First-principles data

| formula | symmetry | theory | density ρ [g/cc] | energy relative to competing phases [meV atom⁻¹] | cohesive energy [eV per atom] |
|---|---|---|---|---|---|
| HClO | Cmc21, #36 | r2SCAN+rVV10 | 1.99 | 188 | 2.59 |